* GdNiO3 in Pnma, no. 62, (100) surface, slab thickness = 10.9 Å: GGA-PBEsol net magnetic moment 1.4 μB per atom
* Fe6Co2N in I4/mmm, (101) surface, 12.3 Å film: HSE net magnetic moment 2.4 μB per atom
* Fe4Ge2Hf in P4_2/mnm, no. 136, (100) surface, slab thickness = 3.5 Å: r2SCAN+rVV10 net magnetic moment 1.4 μB per atom
* Fe7Ir in I4/mmm, no. 139, (100) surface, slab thickness = 6.0 Å: HSE net magnetic moment 2.7 μB per atom
* Fe3GaNi4 in I4/mmm, no. 139, (100) surface, slab thickness = 3.5 Å: GGA-PBEsol net magnetic moment 1.3 μB per atom
* CuNi3 in C2/m, no. 12: vdW-DF2 net magnetic moment 0.3 μB per atom
* Ca2Cu3, (10-10) film, approx. thickness 11 Å, Eu instead of the outermost Ca: GGA-PBEsol net magnetic moment 1.0 μB per atom
* O4VW in Pmn2_1, no. 31, (010) surface, slab thickness = 9.4 Å: GGA-PBEsol net magnetic moment 0.3 μB per atom
* GdP, (001) film, approx. thickness 8 Å, Zr instead of the outermost Gd: WC net magnetic moment 1.2 μB per atom
* O4TiV in Imm2, no. 44: LDA+U net magnetic moment 0.2 μB per atom
* S4SnV in P2/c, no. 13: r2SCAN+D3(BJ) net magnetic moment 0.2 μB per atom
* CrS4Sb3Se4 in C2/m, no. 12: HSE net magnetic moment 0.2 μB per atom
* GdMn2Si2 in I4/mmm, no. 139, (100) surface, slab thickness = 5.8 Å: GGA-PBEsol net magnetic moment 2.2 μB per atom
* Hg2U in P6/mmm, no. 191, (11-20) surface, slab thickness = 10.1 Å: HSEsol net magnetic moment 1.1 μB per atom
* Fe5Ni in P-1: GGA-PBEsol (remark: doubtful: it relaxed to a cell whose proportions differ from the given one's by over 8%) net magnetic moment 2.2 μB per atom
* Bi2U in P4/nmm, no. 129, (101) surface, slab thickness = 7.9 Å: GGA-PBEsol (remark: not the ground state; doubtful) net magnetic moment 0.1 μB per atom
* AuEuGeZn2 in Fmm2, no. 42: r²SCAN net magnetic moment 1.4 μB per atom
* Pd2V in Immm, no. 71, (100) surface, slab thickness = 4.0 Å: PBEsol+SOC net magnetic moment 0.3 μB per atom
* TiCu2 in P63/mmc: HSE net magnetic moment 0.7 μB per atom
* AsTeU in P4/nmm, no. 129, (100) surface, slab thickness = 8.1 Å: GGA-PBEsol net magnetic moment 0.7 μB per atom
* PtPu2 in Pnma, no. 62, (010) surface, slab thickness = 8.2 Å: DFT-LDA net magnetic moment 3.7 μB per atom
* LaCeNi2Bi2 in P-4m2: HSE net magnetic moment 0.2 μB per atom
* MnV2S6 in C2/m: rVV10 net magnetic moment 0.1 μB per atom
* Ge4MnSe5, (100) film, approx. thickness 9 Å, Pb instead of the outermost Ge: SOGGA net magnetic moment 0.5 μB per atom
* Ba6N6OOsRu in R3, no. 146: GGA-PBEsol net magnetic moment 0.1 μB per atom
* Co4MnNi4 in I4/mmm, no. 139, (100) surface, slab thickness = 11.1 Å: HSE net magnetic moment 1.7 μB per atom
* Co3PtRh, (11-20) film, approx. thickness 8 Å, Ir instead of the outermost Rh: HSE net magnetic moment 1.4 μB per atom
* Ta2VO6 in P-31m, (11-20) surface, 5.2 Å film: GGA-PBEsol net magnetic moment 0.3 μB per atom
* double perovskite MnNiO6Sc2: GGA-PBEsol (remark: not the ground state) net magnetic moment 0.5 μB per atom
* CoIrSiTi in F-43m, no. 216, (110) surface, slab thickness = 6.3 Å: r²SCAN (remark: not the ground state) net magnetic moment 0.2 μB per atom
* RhAg2F8 in C2/m, (100) surface, 4.8 Å film: GGA-PBEsol net magnetic moment 0.2 μB per atom
* Li2NiO2, (0001) film, approx. thickness 10 Å, Cu instead of the outermost Li: AM05 net magnetic moment 0.4 μB per atom